Calculated properties

* ZrO2:Ba (Pca2₁, 6.25% cation-site substitution, 3.12% of O sites vacant for charge balance), Zr30Ba2O62 SQS (one configuration), (001) film, in-plane strain +2% biaxial, single domain, long axis labelled 1, polarization axis labelled 3 with its sense taken from the fluorite parent: LDA (remark: not checked against measurements) piezoelectric constant e33 -2.44 C/m², piezoelectric constant e31 -2.12 C/m², piezoelectric constant e32 -2.47 C/m², piezoelectric constant e15 -0.54 C/m², piezoelectric constant e24 0.40 C/m²